- Si3Se4 (Pbam), +1.6% uniaxial strain along [010], other dimensions held: r2SCAN (remark: doubtful: a control may not isolate what it is meant to, or may not be quite as described) E(ε) − E(0) 3.035 meV per atom, uniaxial stress σ (positive in tension) -0.312 GPa